Calculated properties

DFT (PBEsol) run on ordered SrNiSi₀.₅Ge₀.₅ [Pmm2], V_Ni[0] (next to 1 Ge and 2 Si), 24-atom host supercell finished: mean outward shift of the defect site's first shell of neighbours = 0.247 Å, largest shift of a host atom = 0.330 Å
DFT (r2SCAN) run on Ta₃CN₂ [Pmm2], V_Ta[0] (site 3 of 4), 24-atom host supercell finished: mean outward shift of the defect site's first shell of neighbours = 0.140 Å, largest shift of a host atom = 0.246 Å